{"compound": "NaSi2N3", "space_group": "Cmc21", "method": "r2SCAN", "vibrational free energy at 50 K [meV/atom]": 100, "vibrational free energy at 100 K [meV/atom]": 99, "vibrational free energy at 200 K [meV/atom]": 95, "vibrational free energy at 298 K [meV/atom]": 86, "vibrational free energy at 600 K [meV/atom]": 27, "vibrational free energy at 1000 K [meV/atom]": -101}